First-principles data

Within ωB97M-V//r²SCAN+rVV10, the reaction N-H* + MoOF4 → N-MoF4(OH)* on AlN(0001) with a mixed 3:1 NH$_2$:NH$_3$ termination, one group on every top Al atom (lateral cell area: 1.00 nm²) (remark: not checked against measurements; other bonds change too; the polar slab has an unscreened field) is found to have an E(adsorbed products) − E(separated reactants), with the surface annealed of -1.16 eV.
the gas-phase EI fragmentation SnH$_3$(OH) + e⁻ → [SnH$_2$(OH)]⁺ + H + 2e⁻ was studied in r²SCAN-D4//ωB97X-D3(BJ) (remark: not checked against measurements), where its thermochemical threshold E$_{th}$(0 K) equals 10.58 eV.
Within ωB97M-V//ωB97X-D3(BJ), gaseous CF3NO (name: trifluoronitrosomethane) is found to have a vertical ionization energy of 10.96 eV, an adiabatic IP of 9.85 eV and an AEA of 1.79 eV.
Within r²SCAN, an O atom (bonded to 4 In; 2.69 Å from the defect) at an O vacancy (charge 0; the missing O was bonded to 3 In; nearest metals In at 1.7 Å, In at 2.1 Å, In at 2.1 Å, In at 3.1 Å and In at 3.6 Å) in a-InGaZnO (In:Ga:Zn = 10:1:1) (remark: not checked against measurements; a learned potential made the glass; with the core hole its sign may differ) is found to have an initial-state oxygen 1s core-electron binding energy minus its mean value in the film without defects of 0.41 eV and an initial-state ΔBE(O 1s) vs. the same atom without the defect of 0.28 eV.
An O atom (bonded to 1 Ga and 3 Zn; 3.79 Å from the defect) at interstitial H (charge -1; as a hydroxyl; nearest metals Zn at 2.4 Å, Zn at 2.5 Å, Ga at 2.8 Å, Ga at 2.9 Å and Zn at 2.9 Å) in amorphous In-Ga-Zn oxide (In:Ga:Zn = 1:3:6) was studied in r²SCAN (remark: not checked against measurements; a learned potential made the glass; it may ionize in a larger cell; metals trap two of the electrons, and in HSE06 such forms are almost never as stable as charge +1; without the cell's charged background, about 0.2 eV higher per unit of positive charge; with the core hole its sign may differ), where its initial-state oxygen 1s core-electron binding energy minus its mean value in the film without defects equals 0.28 eV and its initial-state ΔBE(O 1s) vs. the same atom without the defect equals 0.08 eV.
Within transition-state theory on optB88-vdW//r²SCAN+rVV10 (no better than guessing on published processes), the initial uptake of tricarbonyl(trimethylenemethane)ruthenium after the inhibitor aniline (100 Pa; a full layer wherever it stays) on (100) face of Cu$_2$O with 5.6 bridging OH groups per square nanometer, as a model of natively oxidized copper, against amorphous SiO$_2$ with 4.1 OH groups per square nanometer (at 10 Pa precursor) (remark: r2SCAN+rVV10 missed its lab check on sticking probabilities; first steps on ideal surfaces, not a film's selectivity; one patch of a glass that a learned potential made; the limits are for a further step that takes 1 s or no time; the reference surface relaxed to a lower form; the slab has a lower form; this approach missed its lab check on selectivity; uptake on oxidised Cu may be too low) is found to have a lower-bound estimate of the decadic logarithm of the uptake-rate ratio of oxidised Cu to SiO$_2$ at 250 °C of -35.1, a lower-bound estimate of the decadic logarithm of the uptake-rate ratio of oxidised Cu to SiO$_2$ at 350 °C of -29.3, an upper limit of log10 of the uptake rate on oxidized Cu over that on SiO$_2$ at 250 °C of -32.8 and an upper limit of log10 of the uptake rate on oxidized Cu over that on SiO$_2$ at 350 °C of -25.4.
Within r²SCAN-D4//ωB97X-D3(BJ), the gas-phase ion-pair formation e⁻ + C3F8 → n-C3F7⁺ + F⁻ + e⁻ (parent molecule: octafluoropropane) (remark: not checked against measurements) is found to have a thermochemical threshold E$_{th}$(0 K) of 11.05 eV.
The band of the Si-H stretch of SiH bonded to three Si (2 modes per cell) at the reacting site before the step BH3(g) → BH2* + H* (at two bonded surface atoms (bare Si and bare Si)) on otherwise hydrogen-covered silicon (110) face (lateral cell size 1.3 nm²) was studied in rev-vdW-DF2, where its intensity-weighted mean harmonic frequency equals 2058 cm⁻¹.
The reaction O-Sn(NMe2)3* + OH → O-Sn(NMe2)2(NMeCH2)* + H2O (hydrogen abstraction by a radical; following O-H* + Sn(NMe2)4 → O-Sn(NMe2)3* + HNMe2; the grafted Sn is bonded to one O of the surface) on OH-terminated α-cristobalite SiO$_2$(101), 4.9 single SiOH/nm² (1.63 nm² slab cell) was studied in r²SCAN+rVV10 (remark: the surface has already gained unpaired spins), where its ZPE contribution to the surface reaction barrier E$_a$, referenced to the adsorbed reactant equals -0.12 eV and its ZPE shift of the initial-state adsorption energy (before reaction) equals 0.11 eV.
Within LAK on r²SCAN geometries, an O atom (bonded to 2 In and 2 Ga at 1.92 to 2.61 Å) in amorphous In-Ga mixed oxide with a molar In-to-Ga ratio of 3:1 (quenched, defect-free, sample ID 4) (remark: such values missed their lab check; a learned potential made the glass) is found to have a ¹⁷O C_Q of -2.04 MHz.
A Zn antisite on the Ga site in GaInO$_4$Zn [P2/m] (Ga and Zn ordered in rows, charge +1, spin 1, about Cs symmetry, nucleus: Zn with 4 O at 1.94 to 1.99 Å, 2.47 Å from the atom with the most spin, mean of 2 alike) was studied in HSE (remark: the sign means little, as η is near 1), where its ⁶⁷Zn quadrupolar coupling constant C$_Q$ equals 6.03 MHz and its EFG asymmetry parameter η equals 0.95.
Ir$_2$LaSi$_2$ [P4/nmm] (after r2SCAN structural relaxation) was studied in PBEsol + Boltzmann transport with a constant mean free path (remark: not checked against measurements), where its three-axis average of the transverse orbital MR at a field-mean free path product of 100 T nm equals 0.62 %, its three-axis average of the transverse orbital MR at a field-mean free path product of 1000 T nm equals 23 %, its ordinary (orbital) longitudinal magnetoresistance averaged over three axes at a field–mean-free-path product of 100 T nm equals 0.22 % and its ordinary (orbital) longitudinal magnetoresistance averaged over three axes at a field–mean-free-path product of 1000 T nm equals 4.4 %.
the gas-phase EI fragmentation GeOF + e⁻ → [GeO]⁺ + F + 2e⁻ was studied in CCSD(T)//ωB97X-D3(BJ) (remark: not checked against measurements), where its thermochemical threshold E$_{th}$(0 K) equals 13.53 eV.
*CH$_2$NH → *CHNH + *H on Al$_3$Ti(110) (Al-terminated) was studied in r²SCAN+rVV10//rev-vdW-DF2 (remark: not checked against measurements), where its reaction energy at infinite separation of the adsorbed species equals 0.30 eV.
the reaction TiCpCl3* + Si* → TiCpCl2* + SiCl* on Si-terminated C54-TiSi2(111) was studied in optB88-vdW//rev-vdW-DF2 (remark: this method puts whole depositions too far uphill; the surface itself rearranges), where its reaction energy at infinite separation of the adsorbed species equals -0.18 eV.
the gas-phase dissociative ionization e⁻ + InMe2(SiMe3) → InMe2⁺ + SiMe3 + 2 e⁻ was studied in r²SCAN-D4//ωB97X-D3(BJ) (remark: not checked against measurements), where its thermochemical threshold E$_{th}$(0 K) equals 8.30 eV.